compound & symmetry & method & cell volume per atom [Å3/atom] \\
\hline
CuAu-ordered Ga$_{2}$SbAs & #115 & r2SCAN & 26 \\
Nb$_{2}$VB$_{3}$ & #139 & LDA & 11 \\
K$_{2}$Na$_{2}$PCl & #31 & WC & 28 \\
In$_{3}$AlO$_{6}$ & #146 & LDA & 11 \\
Fe$_{2}$Pt$_{8}$Co$_{5}$Ni & #121 & PBE & 14 \\
HYO2 & Pmn21 & PBE & 12 \\
In2SeS & R3m & LDA & 27 \\
HfTiAs$_{2}$Br$_{2}$ & #6 & MACE-MPA-0+D3(BJ) (machine-learned potential) & 25 \\